{"compound": "(101) surface of α-cristobalite SiO2 with a single-silanol density of 4.9 nm⁻²", "system": "O atom (in Cl3HfMgO; bonded to Hf and Mg) of the adsorbed product of the step Mg-O-H* + HfCl4 → Mg-O-HfCl3* + HCl (earlier: MgCp2 binds at O-H and loses Cp as CpH, then H2O replaces the grafted group's Cp with OH, releasing CpH), coverage = 0.61/nm2", "method": "PBEsol ΔSCF on r2SCAN+rVV10 geometries", "remark": "not checked against measurements; the product may have lower forms", "core-level O 1s binding-energy shift (relative to O bonded to 2 H in gaseous H2O) [eV]": -3.84}
{"compound": "clean NiO(100) surface", "system": "etch step *OH + *OH → *O + H2O(g) (H2O forming from OH and a neighbouring OH; once the site has reacted with 2 HCl), 1.38 nm² supercell", "method": "rev-vdW-DF2//r2SCAN+rVV10", "remark": "not checked against measurements; no Hubbard U", "desorption energy of the gaseous product [eV]": -0.04}
{"compound": "O segregated to the coincidence interface between Mo(110) and Si-terminated 3C-SiC(111)", "system": "preferred interstitial site, one solute in every 0.84 nm², 6:5 surface cells coincident, 19.5° twist, SiC lattice strained by 2.3% and 0.2%", "method": "r²SCAN", "remark": "not checked against measurements; an idealized interface, with no sites tried inside the SiC", "segregation energy from an interstitial site in bulk Mo (negative if bound) [eV]": -2.41}
{"compound": "adsorbed CH3C on Co/Si-terminated CoSi(100)", "method": "RPBE//rev-vdW-DF2", "remark": "the same calculation in rev-vdW-DF2 missed its lab check", "formation energy (against CH4(g) and H2(g)) [eV]": 2.60}
{"compound": "Mo (molybdenum)", "space_group": "Im-3m, No. 229", "system": "Bi_Mo at the 1/2⟨111⟩ screw dislocation, slip vector 1/2⟨111⟩, line sense along ⟨111⟩, one defect per 8.1 Å of dislocation length", "method": "RPBE on PBEsol geometries", "remark": "the same calculation in r2SCAN missed its lab check in other metals", "binding energy to the dislocation (positive if they attract) [eV]": 0.84}
{"compound": "GaEt3 adsorbed on bare W(110)", "system": "molecular adsorbate, areal density 0.88 nm⁻²", "method": "rev-vdW-DF2", "remark": "at best metastable, as a reacted form is lower in r2SCAN+rVV10", "shortest bond from adsorbate Ga to surface W [Å]": 2.71}
{"compound": "hydroxylated (001)-oriented monoclinic HfO2 surface with 7.6 × 10¹⁴ bridging OH/cm²", "system": "band of the antisymmetric Hf-O stretch of O bonded to three Hf (mixed with the bend of OH bonded to three Hf; skeletal bend at Hf bonded to three Cl and three O; the 2nd highest in wavenumber of 3 such; one mode per cell) at the reacting site after the step O-H* + HfCl4 → O-HfCl3* + HCl, 1.1 nm² surface cell", "method": "r2SCAN+rVV10", "remark": "the product may have lower forms", "mean length of the stretching bonds [Å]": 2.043, "Cartesian force constant between the bond's two atoms (along the bond) [eV/Å²]": 9.8}
{"compound": "InGaZnO4 with an amorphous structure", "system": "reaction Ga-O + HF → Ga-F + H-O of one molecule with one Ga-O bond, at a representative 1.9 Å Ga–O bond, attacked Ga coordinated by 5 O, leaving O by 1 Ga and 3 In at 95°, 97° and 134° to the bond", "method": "r2SCAN+rVV10", "remark": "this method missed its lab check on reaction energies; a learned potential made the glass; other bonds change too; the search is unsure in glasses with a metal; the molecule falls apart with no barrier; the attacked bond doesn't fully break", "free energy of reaction (each gas at 1 bar, 25 °C) [eV]": 0.35, "free energy of reaction (each gas at 1 bar, 400 °C) [eV]": 0.93, "free energy of reaction (each gas at 1 bar, 900 °C) [eV]": 1.68}
{"compound": "Al on the Si site at the Si-terminated CoSi2(111)/Si-terminated 3C-SiC(111) coincidence interface", "system": "1 solute per 1.10 nm², 9:13 surface unit cell match, twist angle 13.9°, SiC strain 1.5% and 1.5%", "method": "r²SCAN", "remark": "not checked against measurements; an idealized interface, with no sites tried inside the SiC", "segregation energy from a substitutional site in bulk CoSi2 (negative if bound) (most stable site) [eV]": -0.37}
{"compound": "surface reaction NH3* + I* → NH2* + HI* on the Si-terminated CoSi2(111) surface", "method": "r2SCAN+rVV10//rev-vdW-DF2", "remark": "the same calculation in rev-vdW-DF2 missed its lab check", "activation barrier from the separately adsorbed reactants [eV]": 1.71}
{"compound": "surface reaction CoH(ads) → Co(ads) + H(ads) on Co(0001)", "method": "r2SCAN+rVV10//rev-vdW-DF2", "remark": "the same calculation in rev-vdW-DF2 missed its lab check; the saddle is mainly another motion than the bond's breaking", "activation barrier from the adsorbed reactant [eV]": 0.11}
{"compound": "an isolated pair of neutral Ne and V atoms", "system": "lowest electronic state found, relative to the separate atoms", "method": "scalar-relativistic LDA", "remark": "not checked against measurements", "interaction energy (0.125 Å apart) [eV]": 11289.7, "interaction energy (0.15 Å apart) [eV]": 8206.8, "interaction energy (0.2 Å apart) [eV]": 4696.0, "interaction energy (0.25 Å apart) [eV]": 2922.3, "interaction energy (0.3 Å apart) [eV]": 1954.5, "interaction energy (0.35 Å apart) [eV]": 1381.8}
{"compound": "atomic F adlayer on Al-terminated RuAl(100)", "system": "supercell area of 1.07 nm²", "method": "rev-vdW-DF2", "work function (16.7 per nm²) [eV]": 6.17, "mean Bader charge per adsorbate (16.7 per nm²) [e]": -0.90}
{"compound": "Hf0.5Zr0.5O2:Gd (Pca2₁, 6.25% cation-site substitution, 1.56% of O sites vacant for charge balance)", "system": "Hf15Zr15Gd2O63 SQS (one configuration), (111) film strained biaxially by -1%, collective polarization reversal, anions crossing the cation planes, Pbcm-mediated", "method": "r2SCAN+rVV10", "remark": "4f levels left out", "volume per cation site (at the transition state) [Å³]": 33.05, "calculated band gap (at the transition state) [eV]": 3.88}
{"compound": "substitutional Be on the Sn site in freestanding 1T-SnS2 monolayer", "method": "r2SCAN+rVV10", "remark": "not checked against measurements", "formation energy when neutral (from hcp Be and α-Sn) [eV]": 1.21}
{"compound": "gaseous CrO2Me2⁻", "system": "doublet, anion of: dimethyldioxochromium", "method": "ωB97X-D3(BJ)", "Hirshfeld charge on the Cr atom [e]": 0.53, "Hirshfeld charge on each O atom [e]": -0.49, "Hirshfeld charge on each methyl ligand [e]": -0.28, "Hirshfeld spin population on the Cr atom": 1.05, "Hirshfeld spin population on each O atom": -0.04, "Hirshfeld spin population on each methyl ligand": 0.01}